PBE run on WV2 (space group Fd-3m), cell parameters taken from TaV2 finished: calculated band-gap energy = 0.00 eV
WC run on TiAgNiAl (space group P4mm) finished: electronic density of states near the Fermi level (within about 0.2 eV) = 0.853 states/eV per atom, avg. Fermi velocity v_F = 3.658 10⁵ m/s, spin polarisation in the vicinity of the Fermi level = 5.77 %, largest single-site spin moment (m_max) = 0.349 Bohr magnetons